Simulation summary

SrPt$_2$GaSi (space group P4/nmm)
functional: r2SCAN meta-GGA
resistivity–mean free path product along the worst axis: 24.7 ×10⁻¹⁶ Ω m²

AlHf$_3$N$_2$ (space group P6$_3$/mmc)
functional: r2SCAN meta-GGA
resistivity–mean free path product along the worst axis: 35.6 ×10⁻¹⁶ Ω m²

LaAu$_4$InAl$_2$ (space group R$\bar{3}$m)
functional: r2SCAN meta-GGA
resistivity–mean free path product along the worst axis: 40.3 ×10⁻¹⁶ Ω m²

CaNiRhGe$_2$ (space group I$\bar{4}$m2)
functional: r2SCAN meta-GGA
resistivity–mean free path product along the worst axis: 14.2 ×10⁻¹⁶ Ω m²
degree of spin polarization of the current: 15 %